DFT results

With ωB97M-V//PBE0-D3(BJ), we obtain for the gas-phase reaction ZnCl2(NCMe) → ZnCl2 + MeCN (NCMe: acetonitrile) (remark: not checked against measurements) a reaction Gibbs free energy at 298 K and 1 bar of 26 kJ/mol, a reaction Gibbs free energy at 500 K and 1 bar of 2 kJ/mol and a reaction Gibbs free energy at 700 K and 1 bar of -21 kJ/mol.